Computed values

formula; space group; case; theory; remark; result
ordered Mg0.25Zn0.75S0.5Se0.5; Pm, monoclinic; neutral missing S atom (next to 4 Zn), simulation box of 32 atoms; DFT-r2SCAN; -; "mean outward shift of the defect site's first shell of neighbours -0.204 Å; largest shift of a host atom 0.628 Å"
Ca2PtAu; Amm2; (010) surface, 7.8 Å film; DFT-r2SCAN; -; density of states within about 0.2 eV of the Fermi level 0.359 states/eV per atom
ordered In0.5Ga0.5P0.75As0.25 (11-20) surface; P3m1, trigonal; 6.0 Å thick layer; DFT-r2SCAN; -; electron affinity 4.36 eV
BaMgAg; P4/nmm, tetragonal; -; SevenNet-l3i5 (machine-learned potential); -; formation energy -0.23 eV/atom
ZrGe (zirconium monogermanide); Cmcm, orthorhombic; (010) face, 5.0 Å thick layer; DFT-HSE06; doubtful: it includes the strain energy of another functional's geometry; surface energy 1.39 J/m2
CsY2F7; Cmmm, orthorhombic; O dopant on a F site (site 2 of 3), 1 out of 21; TASK; -; "net spin moment of the cell 0.997 μB; largest spin moment on one atom 0.786 μB"
CsKNiCl5; Imm2; -; DFT-PBEsol; -; "hole mass (harmonic mean over directions) 1.774 m_e; highest zone-centre vibration of the computed cell 361.1 cm⁻¹; largest spin moment on one atom 0.647 μB"
Ba2ThCu2Se5; C2/m, monoclinic; -; SevenNet-0 (machine-learned potential); -; bulk modulus 37 GPa
Zr2BTe; P6_3/mmc, hexagonal; neutral missing Zr atom, simulation box of 32 atoms; MS-PBEl; -; density of states within about 0.4 eV of the Fermi level 0.472 states/eV per atom
Hf3Pd2CuZn3; P-62m; In substituting for Zn, 16.7% In; DFT-r2SCAN; -; "lattice constant a 7.281 Å; lattice constant c 3.291 Å; mean distance from the doped site to its 4 nearest neighbours 2.711 Å; change in volume per atom 2.098 %"
Ra2PbTeO6; Fm-3m, cubic; -; PET-MAD-S 1.6 (machine-learned potential); -; "shear modulus (Hill average) 34.97 GPa; Young's modulus (Hill average) 94.60 GPa; elastic constant C11 186.0 GPa; elastic constant C12 67.52 GPa; elastic constant C44 24.21 GPa; Poisson's ratio (Hill average) 0.353"
B2 iron monosilicide (110) surface; -; 17.4 Å thick layer; DFT-r2SCAN; -; work function 4.97 eV
Ru2GeSn; P4/mmm; -; MACE-MPA-0 (machine-learned potential); -; formation energy -0.13 eV/atom
Rb2SnZn2Te4; C2/m; -; DFT-HSE06; -; calculated smallest direct gap 1.421 eV
TiPt2Ga; Pmmn, orthorhombic; neutral Ga-on-Ti antisite, 32-atom host supercell, chemical potentials taken from the elemental phases; r²SCAN+SOC; doubtful: it includes the strain energy of another functional's geometry; formation energy 1.79 eV
KNa4I5; Immm; neutral K-on-Na antisite (site 1 of 2), 30-atom cell; DFT-HSE06; -; "calculated widest gap near the Fermi level 4.621 eV; calculated gap between filled and empty levels 4.621 eV"
Ga5AlAs3Sb3; Pm, monoclinic; Fe dopant on a Ga site (site 3 of 5), 1 out of 10; r²SCAN0; -; calculated gap between filled and empty levels 0.000 eV
Ga4Al3P3As4; R3m, rhombohedral; Ge dopant on a Ga site (site 1 of 4), 8.33% Ge doping; DFT-HSE06; -; "calculated widest gap near the Fermi level 1.363 eV; calculated gap between filled and empty levels 0.000 eV"
TaNbMoMn; P4mm; -; HISS; -; "density of states within about 0.2 eV of the Fermi level 0.626 states/eV per atom; mean Fermi velocity 5.027 10⁵ m/s"
ScGeSbSe4; R3m, rhombohedral; neutral missing Se atom (next to 3 Sc), simulation box of 28 atoms; DFT-r2SCAN; -; density of states within about 0.4 eV of the Fermi level 0.267 states/eV per atom
Cu3In7; Im-3m; neutral In-on-Cu antisite, 40-atom cell, Cu-rich; DFT-PBEsol; -; formation energy 0.84 eV
Ru3Ga2Al; -; (010)-oriented film, film thickness ~13 Å, {110}-oriented with respect to the parent cubic axes, In in place of the outermost Ga; DFT-PBEsol; -; "mean distance to the nearest neighbour 2.580 Å; height between the outermost atoms 11.68 Å; distance from a replaced site to the nearest atom of the rest of the film 2.697 Å"
Ti5Cr2C2N5; R3m, rhombohedral; -; DFT-r2SCAN; doubtful: it includes the strain energy of another functional's geometry; formation energy -1.37 eV/atom
HfRhSi (100) surface; Pnma, orthorhombic; 12.9 Å thick layer; DFT-r2SCAN; -; density of states within about 0.2 eV of the Fermi level 0.525 states/eV per atom